binary-encounter-Bethe (BEB) theory on Hartree-Fock orbitals with an ωB97M-V threshold gives gaseous CrCp(NH2) (name: amido(cyclopentadienyl)chromium) (remark: not checked against measurements) a σ_ion (total, electron impact, 8 eV) of 0.124 Å², a σ_ion (total, electron impact, 10 eV) of 0.639 Å², a σ_ion (total, electron impact, 12 eV) of 1.66 Å², a σ_ion (total, electron impact, 15 eV) of 3.20 Å², a σ_ion (total, electron impact, 20 eV) of 6.52 Å² and a σ_ion (total, electron impact, 30 eV) of 11.5 Å². HSE predicts that a single germanium vacancy near the boundary between SiO2 and (001) Si0.75Ge0.25 pseudomorphically strained to silicon (4.7 Å from interface 2 on the Si0.75Ge0.25 side, at a site with 1 Ge and 3 Si nearest neighbours) (remark: one site in one model; one charge is only metastable; a nearby site is lower; a lower state of another sort isn't counted; this method missed its lab check) has an optical (vertical) defect level for charge +1 → 0, referenced to the valence band edge of Si0.75Ge0.25 of 0.05 eV, a lattice relaxation energy following the vertical +1 → 0 transition of 0.12 eV, an optical (vertical) defect level for charge 0 → +1, referenced to the valence band edge of Si0.75Ge0.25 of -0.41 eV, a lattice relaxation energy following the vertical 0 → +1 transition of 0.34 eV and a mass-weighted structural difference between the equilibrium geometries in charge states +1 and 0 of 7.4 amu^½ Å. r²SCAN+rVV10 gives a surface As atom (bonded to 3 Ga, and to Ta of the adsorbate; 0.2 Å below the adsorbate-free surface's top heavy atom) beside intact adsorbed TaCl5 on bare, unpassivated (110) GaAs (areal coverage of 0.74 per square nanometer) a minimum bond distance r_min(As–Ga) of 2.44 Å, a maximum As–Ga bond length of 2.49 Å and an As(surface)-Ta(adsorbate) bond distance of 2.79 Å. r²SCAN ΔSCF on r²SCAN+rVV10 geometries predicts that a surface Ir atom (bonded to 9 Ir, and to Ti of the adsorbate; 0.1 Å above the adsorbate-free surface's top heavy atom) beside intact adsorbed TiBr4 on clean Ir(111) (areal coverage of 0.98 per square nanometer) (remark: its lab check passed, but had no case like this) has a BE(Ir 4f7/2) relative to the Fermi edge with single-line experimental calibration of 60.50 eV, an Ir 4f7/2 CLS relative to the substrate component of -0.31 eV, an initial-state Ir 4f7/2 chemical shift referenced to the substrate signal of -0.53 eV and a core-hole screening contribution to the Ir 4f7/2 BE shift relative to the substrate signal of 0.22 eV.